{"compound": "Co₄Pt₆Ni₂CuAu₃", "space_group": "P1", "method": "GGA-PBEsol", "avg. distance from Au to its 12 NNs [angstrom]": 2.766}
{"compound": "TiRh2Au6", "space_group": "Immm", "method": "r²SCAN", "avg. distance from Au to its 12 NNs [angstrom]": 2.861}
{"compound": "Pd₈Ag₅Au", "space_group": "C2/m", "method": "r²SCAN", "avg. distance from Au to its 12 NNs [angstrom]": 2.828, "avg. distance from Ag to its 12 NNs [angstrom]": 2.826}
{"compound": "Ti₈V₄PdAu₃", "space_group": "Cm", "method": "r²SCAN", "avg. distance from Au to its 12 NNs [angstrom]": 2.793, "avg. distance from Pd to its 12 NNs [angstrom]": 2.768}
{"compound": "Mg₂Pd₅Au₅", "space_group": "C2/m", "method": "r²SCAN", "avg. distance from Au to its 12 NNs [angstrom]": 2.840}
{"compound": "Li3Ag6Au2", "space_group": "C2/m", "method": "r²SCAN", "avg. distance from Au to its 12 NNs [angstrom]": 2.854, "avg. distance from Ag to its 12 NNs [angstrom]": 2.858}